## bare (0001) β-Si3N4, surface N atom (bonded to 2 Si, and to C of the adsorbate; 0.4 Å below the adsorbate-free surface's top heavy atom) beside intact adsorbed acetylacetone (enol), surface coverage 0.67 nm⁻²
HSE06 ΔSCF on r2SCAN+rVV10 geometries results
remark: its lab check passed, but had no case like this; the surface is metastable, as it has a lower form; at best metastable, as a reacted form is lower
N 1s XPS binding energy referred to the vacuum level of the surface before adsorption and calibrated to a single measured peak: 403.39 eV
ΔE_B(N 1s) relative to the substrate line: 0.73 eV

## α-cristobalite SiO2 (101) with silanol number α_OH = 4.9 nm⁻² (single silanols), N atom (in C7H13N2Zr; bonded to 2 C and Zr) of the adsorbed product of the step O-Zr(C5H5)(NMe2)2* + NH3 → O-Zr(C5H5)(NH2)(NMe2)* + HNMe2 (earlier: ZrCp(NMe2)3 binds at O-H and loses NMe2 as HNMe2), surface coverage 0.61 nm⁻²
PBEsol ΔSCF on r2SCAN+rVV10 geometries results
remark: its lab check passed, but had no case like this; the product may have lower forms
N 1s XPS binding energy referred to the vacuum level of the surface before adsorption and calibrated to a single measured peak: 403.64 eV